Computed values

Ag3AuIn4O8 (R-3m) / SevenNet-l3i5+D3(BJ) (machine-learned potential) / volume per atom: 15 Å^3/atom
BaBi2O6 (Fddd) / r2SCAN+rVV10 / volume per atom: 17 Å^3/atom